DFT results

- monolayer H-terminated Si(110) (one H per top Si atom) after adsorbing 4.8 HF molecules per nm², removal of one surface atom as SiF2(g), 1.25 nm^2 surface supercell: r²SCAN+rVV10 (remark: not checked against measurements; a rebuilt layer, which a real surface needn't reach; an upper bound) removal energy (at the easiest site found, with any ligands taken from the surface) 2.21 eV
- Si-terminated bare CoSi$_2$(111) surface (outermost trilayer Si-Co-Si), O atom (in C2H3O; bonded to C, and to Si of the surface) of reacted acetic acid (split into C2H3O (on Co and Si) and OH (on Si)), surface coverage 0.91 nm⁻²: PBEsol ΔSCF on r²SCAN+rVV10 geometries (remark: not checked against measurements; other products may be lower) core-level O 1s binding-energy shift (relative to O bonded to C in gaseous AcOH, after adding the adsorbate-free surface's work function) -1.22 eV
- YPd (space group Cmcm): r²SCAN + spin-orbit coupling (remark: not checked against measurements) ballistic conductance per area (across the (001) plane) 0.725 ×10¹⁵ S/m², ballistic conductance per area (across the (100) plane) 0.563 ×10¹⁵ S/m², ballistic conductance per area (across the (010) plane) 0.402 ×10¹⁵ S/m², ballistic conductance per area (across the (110) plane) 0.566 ×10¹⁵ S/m², ballistic conductance per area (across the (101) plane) 0.680 ×10¹⁵ S/m², ballistic conductance per area (across the (011) plane) 0.683 ×10¹⁵ S/m²
- Σ59 (553)[1-10] symmetric tilt grain boundary in CsCl-type NiAl: r²SCAN + Landauer transport (remark: this method missed its lab check on pure metals' clean boundaries) specific resistance 0.823 fΩ m², mean electron reflection probability 46.7 %, Landauer conductance per area 0.5675 ×10¹⁵ S/m²
- one Ir ad-atom on Ir(111) covered by 1.0 ML of pseudomorphic Rh: RPBE (remark: not checked against measurements; the added element's arrangement is assumed) hopping diffusion barrier in the easiest direction 0.222 eV
- InGaZnO4 (space group P2/m), S migration by the interstitial mechanism, with its cations ordered, path: the lowest for long-range travel along one line, charge 0: DFT (r2SCAN) (remark: a rival form or path lies close; not checked against measurements) migration barrier at a hydrostatic volume change of -1.5% 0.532 eV, migration barrier at a hydrostatic volume change of +1.5% 0.493 eV, migration barrier at -2% biaxial strain in the (001) plane 0.364 eV, migration barrier at +2% biaxial strain in the (001) plane 0.611 eV, migration barrier at -1% strain under uniaxial stress along [100] 0.365 eV, migration barrier at +1% strain under uniaxial stress along [100] 0.652 eV
- monolayer of MoS2, one impact of a neutral 15 eV Ar atom, incident along the normal, aimed at a point 0.1 Å from the highest Mo atom, on a line that passes 1.77 Å from S at the top and 1.80 Å from S at the top, slab at 0 K, depths below the host's highest atom, negative above it: r²SCAN molecular dynamics (remark: one trajectory, not a mean) gain in potential energy (at 75.4 fs) 9.59 eV, gain in potential energy (at 93.7 fs) 8.66 eV, gain in potential energy (at 109.1 fs) 4.82 eV, gain in potential energy (at 123.8 fs) 3.64 eV, gain in potential energy (at 166.7 fs) 5.86 eV, gain in potential energy (at 377.2 fs) 5.74 eV
- amorphous In-Ga-Zn oxide (In:Ga:Zn = 5:1:3), O atom (neighbours Zn at 2.05 Å (which has 4 O), In at 2.15 Å (6 O), In at 2.21 Å (5 O), In at 2.27 Å (6 O); 2.4 Å from the defect) at an O vacancy (charge +2; the missing O was bonded to 4 In; nearest metals In at 2.2 Å, In at 2.4 Å, In at 2.4 Å, In at 2.4 Å and Zn at 3.6 Å), 1 eV broadening, energy scale calibrated to ZnO's measured peak: r²SCAN with a full core hole (remark: such values missed their lab check; a learned potential made the glass) onset of the O K-edge absorption (where the cross-section reaches 0.25 Mb) 531.74 eV, centroid of the O K-edge absorption (over 528 to 548 eV) 537.89 eV, peak energy of the O K-edge absorption (1st of 3 peaks) 533.4 eV, peak energy of the O K-edge absorption (2nd of 3 peaks) 537.6 eV, peak energy of the O K-edge absorption (3rd of 3 peaks) 546.6 eV
- a-Ta$_2$O$_5$ (4.7 OH/nm²) after the reaction O-H* + Ru(EtCp)2 → O-Ru(EtCp)* + EtCpH, H2 adsorbed, simulation cell cross-section 1.27 nm²: ωB97M-V//r²SCAN+rVV10 (remark: not checked against measurements; one patch of a glass that a learned potential made; the adsorbed molecule has a nearly broken bond; the slab has a lower form) molecular adsorption energy (negative if bound) -0.55 eV
- RuCp2 adsorbed on amorphous HfO2 with 6.7 F per nm², molecularly adsorbed at 0.84 per nm²: r²SCAN+rVV10 (remark: not checked against measurements; one small patch, and a learned potential made the glass; the surface is metastable, as it has a lower form) adsorption energy (negative if bound) -1.10 eV
- gaseous [SrH2]2: PBE0-D3(BJ) shortest Sr-H distance (centre to ligand) 2.204 Å, longest Sr-H distance (centre to ligand) 2.441 Å, intrinsic atomic orbital charge on the central Sr 1.59 e, Bader charge on the central Sr 1.53 e, distance between the two central atoms 3.275 Å
- aqueous cleavage of the Si-C bond of Si(CH2SiH3)(OH)2-CH2SiH3 (a cluster model of SiC or SiCO) by water (helped by H2PO4⁻), 3 additional explicit H₂O, etchant at 1 mol L⁻¹, alternative pathway (direct, no adduct) rather than the lowest found: LC-ωPBE-D3(BJ)/SMD//B3LYP-D4 (remark: this method missed its lab check) Gibbs energy barrier at 25 °C (largest rise from the reactants or any minimum reached first) 157.1 kJ/mol